Calculated properties

Crystal; Case; Method; Remark; Result
defect complex of an oxygen vacancy and an added nitrogen atom near the a-SiO₂/a-InGaZnO₄ heterointerface (model 2); distance from interface 1 into the amorphous InGaZnO₄: 2.3 Å; HISS; "one site in one model; includes a wider rearrangement of the stack; not checked against measurements"; "binding energy (positive if bound) relative to a free N atom (charge +1 before and after) 4.63 eV; binding energy (positive if bound) relative to a free N atom (charge 0 before and after) 4.36 eV"
O-deficient site (V_O) with added N close to the a-Al₂O₃/a-InGaZnO₄ interface; distance from interface 1 into the amorphous InGaZnO₄: 6.4 Å; HISS; "one site in one model; the defect moves or rebonds away from this site; a lower structure may be missing; includes a wider rearrangement of the stack; not checked against measurements"; "binding energy (positive if bound) relative to a free N atom (charge +2 before and after) 2.77 eV; binding energy (positive if bound) relative to a free N atom (Fermi level at mid-gap of amorphous InGaZnO4) 3.51 eV"